Calculated properties

[scalar-relativistic r²SCAN] free pair of neutral lithium and germanium atoms, unrestricted formalism, lowest electronic state obtained: net number of unpaired spins (0.07 Å apart) = 1, net number of unpaired spins (0.1 Å apart) = 1, net number of unpaired spins (0.125 Å apart) = 1, net number of unpaired spins (0.15 Å apart) = 1, net number of unpaired spins (0.2 Å apart) = 1, net number of unpaired spins (0.25 Å apart) = 1
[scalar-relativistic Hartree-Fock] an isolated pair of neutral Ta and Tl atoms, lowest electronic state found, spin-unrestricted (remark: unlike r2SCAN's): net number of unpaired spins (0.6 Å apart) = 4, net number of unpaired spins (0.9 Å apart) = 4, net number of unpaired spins (1 Å apart) = 4, net number of unpaired spins (1.5 Å apart) = 6, net number of unpaired spins (1.6 Å apart) = 6, net number of unpaired spins (1.8 Å apart) = 6
[scalar-relativistic r²SCAN] free pair of neutral potassium and krypton atoms, unrestricted formalism, lowest electronic state obtained: net number of unpaired spins (2 Å apart) = 1, net number of unpaired spins (2.2 Å apart) = 1, net number of unpaired spins (2.4 Å apart) = 1, net number of unpaired spins (2.6 Å apart) = 1, net number of unpaired spins (2.8 Å apart) = 1, net number of unpaired spins (3 Å apart) = 1
[scalar-relativistic r²SCAN] an isolated pair of neutral S and K atoms, lowest electronic state found, spin-unrestricted: net number of unpaired spins (1.6 Å apart) = 1, net number of unpaired spins (1.8 Å apart) = 1, net number of unpaired spins (2 Å apart) = 1, net number of unpaired spins (2.2 Å apart) = 1
[scalar-relativistic r²SCAN] free pair of neutral selenium and tellurium atoms, unrestricted formalism, lowest electronic state obtained (remark: spin-contaminated, so the true ground state's may differ): net number of unpaired spins (0.35 Å apart) = 0.00, net number of unpaired spins (0.4 Å apart) = 0.00
[scalar-relativistic CCSD(T)] homonuclear pair of neutral germanium atoms in isolation, unrestricted formalism, lowest electronic state obtained (remark: unlike r2SCAN's): net number of unpaired spins (1.8 Å apart) = 0.00
[scalar-relativistic CCSD(T)] free pair of neutral molybdenum and rhodium atoms, unrestricted formalism, lowest electronic state obtained (remark: unlike r2SCAN's): net number of unpaired spins (0.45 Å apart) = 3
[scalar-relativistic ωB97M-V] an isolated pair of neutral H and Ti atoms, lowest electronic state found, spin-unrestricted (remark: unlike r2SCAN's): net number of unpaired spins (1.2 Å apart) = 1, net number of unpaired spins (1.3 Å apart) = 1
[scalar-relativistic PBE0] an isolated pair of neutral Ne and Cr atoms, lowest electronic state found, spin-unrestricted (remark: unlike r2SCAN's): net number of unpaired spins (1.6 Å apart) = 4
[scalar-relativistic r²SCAN] free pair of neutral titanium and cesium atoms, unrestricted formalism, lowest electronic state obtained: net number of unpaired spins (2.4 Å apart) = 3, net number of unpaired spins (2.6 Å apart) = 3, net number of unpaired spins (2.8 Å apart) = 3
[scalar-relativistic PBE0] free pair of neutral chlorine and iodine atoms, unrestricted formalism, lowest electronic state obtained (remark: unlike r2SCAN's): net number of unpaired spins (0.9 Å apart) = 0.00
[scalar-relativistic ωB97M-V] free pair of neutral helium and magnesium atoms, unrestricted formalism, lowest electronic state obtained (remark: unlike r2SCAN's): net number of unpaired spins (0.1 Å apart) = 0.00, net number of unpaired spins (0.125 Å apart) = 0.00, net number of unpaired spins (0.15 Å apart) = 0.00, net number of unpaired spins (0.2 Å apart) = 0.00, net number of unpaired spins (0.4 Å apart) = 0.00, net number of unpaired spins (0.45 Å apart) = 0.00
[scalar-relativistic CCSD(T)] free pair of neutral phosphorus and rubidium atoms, unrestricted formalism, lowest electronic state obtained (remark: unlike r2SCAN's): net number of unpaired spins (2.2 Å apart) = 0.00
[scalar-relativistic CCSD(T)] free pair of neutral palladium and bismuth atoms, unrestricted formalism, lowest electronic state obtained (remark: unlike r2SCAN's): net number of unpaired spins (2.2 Å apart) = 3
[scalar-relativistic MP2] free pair of neutral barium and thallium atoms, unrestricted formalism, lowest electronic state obtained (remark: unlike r2SCAN's): net number of unpaired spins (0.8 Å apart) = 5, net number of unpaired spins (1 Å apart) = 3
[scalar-relativistic ωB97M-V] free pair of neutral nickel and antimony atoms, unrestricted formalism, lowest electronic state obtained (remark: unlike r2SCAN's): net number of unpaired spins (1.2 Å apart) = 1, net number of unpaired spins (1.5 Å apart) = 3, net number of unpaired spins (2 Å apart) = 3
[scalar-relativistic r²SCAN] free pair of neutral sulfur and calcium atoms, unrestricted formalism, lowest electronic state obtained: net number of unpaired spins (0.15 Å apart) = 2, net number of unpaired spins (0.2 Å apart) = 2, net number of unpaired spins (0.25 Å apart) = 2, net number of unpaired spins (0.3 Å apart) = 2, net number of unpaired spins (0.35 Å apart) = 2, net number of unpaired spins (0.4 Å apart) = 2
[scalar-relativistic ωB97M-V] an isolated pair of neutral Sn and Pt atoms, lowest electronic state found, spin-unrestricted (remark: unlike r2SCAN's): net number of unpaired spins (0.6 Å apart) = 2
[scalar-relativistic r²SCAN] an isolated pair of neutral Fe and Ga atoms, lowest electronic state found, spin-unrestricted: net number of unpaired spins (1.2 Å apart) = 3, net number of unpaired spins (1.3 Å apart) = 3, net number of unpaired spins (1.4 Å apart) = 3, net number of unpaired spins (1.5 Å apart) = 3, net number of unpaired spins (1.6 Å apart) = 3
[scalar-relativistic r²SCAN] an isolated pair of neutral H and Pb atoms, lowest electronic state found, spin-unrestricted: net number of unpaired spins (1.3 Å apart) = 1, net number of unpaired spins (1.4 Å apart) = 1, net number of unpaired spins (1.5 Å apart) = 1
[scalar-relativistic PBE0] free pair of neutral copper and silver atoms, unrestricted formalism, lowest electronic state obtained (remark: unlike r2SCAN's): net number of unpaired spins (0.3 Å apart) = 2
[scalar-relativistic Hartree-Fock] free pair of neutral phosphorus and tantalum atoms, unrestricted formalism, lowest electronic state obtained (remark: unlike r2SCAN's): net number of unpaired spins (2 Å apart) = 2
[scalar-relativistic r²SCAN] free pair of neutral fluorine and chlorine atoms, unrestricted formalism, lowest electronic state obtained (remark: spin-contaminated, so the true ground state's may differ): net number of unpaired spins (0.4 Å apart) = 0.00, net number of unpaired spins (0.45 Å apart) = 0.00
[scalar-relativistic r²SCAN] free pair of neutral magnesium and rhodium atoms, unrestricted formalism, lowest electronic state obtained: net number of unpaired spins (1.2 Å apart) = 1, net number of unpaired spins (1.3 Å apart) = 1, net number of unpaired spins (1.4 Å apart) = 1, net number of unpaired spins (1.5 Å apart) = 1, net number of unpaired spins (1.6 Å apart) = 1, net number of unpaired spins (1.8 Å apart) = 1